Crystal	Case	Functional	Remark	Highest harmonic wavenumber of the defect's atoms, with the host held [cm-1]	Bader charge of that Cl [e]
Cl on O's site in amorphous InGaZnO4 of low density (5.53 g/cm³)	charge +1, as a chloride ion, with Cl bonded to Ga at 2.30 Å, In at 2.70 Å	DFT (r2SCAN)	a learned potential made the glass	247	-0.65